DFT results

Calculations on NiCuGaAl (F$\bar{4}$3m) with DFT (PBEsol) yield a formation enthalpy of -0.34 eV atom⁻¹.